compound, space group, case, theory, "transverse strain (along [1-10], at 1% tensile strain) [%]", "transverse strain (along [1-10], at 2.5% tensile strain) [%]", "transverse strain (along [1-10], at 5% tensile strain) [%]", "transverse strain (along [1-10], at 7.5% tensile strain) [%]", "transverse strain (along [1-10], at 10% tensile strain) [%]", "transverse strain (along [1-10], at 12.5% tensile strain) [%]"
Al₃Ta, #139, "tI8 D0₂₂, stretched along [111] under uniaxial stress", r²SCAN, -0.1, -0.3, -0.5, -0.7, -0.8, -1.1